Computed values

Within LAK on r²SCAN geometries, a hydroxyl's H at interstitial H (charge -1; with two electrons trapped on metals) in low-density a-InGaZnO4 (ρ = 5.53 g/cm³) (remark: such values missed their lab check, which had only other elements; a learned potential made the glass; some sites may ionize in a larger cell; some sites aren't minima in HSE06; most sites include a lasting rearrangement of the glass; most sites are probably less stable than at charge +1) is found to have an arithmetic mean of the ²H C_Q magnitudes at 32 sites of 0.247 MHz, a smallest absolute ²H quadrupole coupling constant C_Q among 32 sites of 0.145 MHz, a max abs(C_Q) for ²H over 32 sites of 0.309 MHz, a spread (1 s.d.) in the absolute value of the nuclear quadrupole coupling constant C_Q of ²H among 32 sites of 0.046 MHz, a ²H C_Q magnitude (mean of the 5 sites on O bonded to 1 Ga and 1 Zn) of 0.267 MHz and a size of the quadrupole coupling C_Q of ²H (mean over the 3 sites where its O is bonded to 2 In) of 0.266 MHz. An H on metal at an O vacancy holding two H (charge 0) in amorphous gallium zinc oxide with an atomic Ga:Zn ratio of 1:1 was studied in r²SCAN (remark: such values missed their lab check, which had only other elements; a learned potential made the glass), where its arithmetic mean of the ²H C_Q magnitudes at 4 sites equals 0.060 MHz, its smallest absolute ²H quadrupole coupling constant C_Q among 4 sites equals 0.042 MHz, its max abs(C_Q) for ²H over 4 sites equals 0.081 MHz and its spread (1 s.d.) in the absolute value of the nuclear quadrupole coupling constant C_Q of ²H among 4 sites equals 0.019 MHz.